Calculated properties

Compound  Case  Functional  Remark  Reaction energy of the ligand's uptake [eV]
HfO2(-111) (monoclinic, chlorinated surface, 9.2 Cl/nm²)  reaction Hf(NMe2)2* + Cl* + HNMe2(g) → Hf(NMe2)3* + HCl(g) at a top Hf atom (originally bonded to 4 O and 3 Cl), 1.31 nm² cell  rev-vdW-DF2//r2SCAN+rVV10  not checked against measurements; includes the strain of a crowded layer; may include a rearrangement of the surface  1.18
α-AlF3(01-12) with an added AlF3 monomer  reaction Al* + F* + SiI4(g) → AlI* + SiFI3(g) at the added Al atom (originally bonded to 5 F), 1.92 nm² cell  RPBE//r2SCAN+rVV10  not checked against measurements  -0.01